{"compound": "Al_Si at the coincidence interface of tetragonal MoSi₂(110) with 3C-SiC(111) terminated by Si", "system": "one solute atom per 0.71 nm², matched at 4:9 surface cells, rotated by 0.1°, SiC strained by -2% and -2.3%", "method": "r2SCAN", "remark": "not checked against measurements; an idealized interface, with no sites tried inside the SiC; includes a transfer of charge that parted faces wouldn't have", "free-surface segregation energy from a substitutional site in bulk MoSi2 (negative if bound) (solute on the SiC fracture surface) [eV]": -0.01}